baddeleyite (ZrO₂), O–Cl defect pair (Oᵢ–Cl_O), charge -2, spin 1/2, on the O site with 3 Zr at a mean 2.09 Å, about C1 symmetry, nucleus: Zr with 7 O at 2.06 to 2.28 Å, 3.15 Å from the atom with the most spin
functional: DFT-HSE06
remark: hardly checked against measurements for such a metal; the orbital term is left out, and may be large; the isotropic part lacks core polarization
axial ⁹¹Zr hyperfine coupling b (A∥ = a + 2b): -5.74 MHz